First-principles data

Q: What does r²SCAN give for a neutral vacant indium site in InFe4Ta [F-43m] (supercell size: 24 atoms)?
A: The mean outward relaxation of the nearest neighbours around the defect is -0.041 Å and the largest atomic shift in the host crystal is 0.102 Å.

Q: What does r²SCAN give for neutral copper on the aluminum site in Al2CuCr [P4/mmm] (supercell size: 32 atoms)?
A: The mean outward relaxation of the nearest neighbours around the defect is -0.016 Å and the largest atomic shift in the host crystal is 0.032 Å.

Q: What does r²SCAN give for neutral indium on the palladium site in In7Pd2Ca [I4/mmm] (supercell size: 30 atoms)?
A: The mean outward relaxation of the nearest neighbours around the defect is 0.159 Å and the largest atomic shift in the host crystal is 0.200 Å.

Task: estimate the r²SCAN result for a neutral vacant niobium site (8-fold site) in Nb5Ge3 [P6_3/mcm] (supercell size: 32 atoms).
Answer: mean outward relaxation of the nearest neighbours around the defect -0.101 Å and largest atomic shift in the host crystal 0.197 Å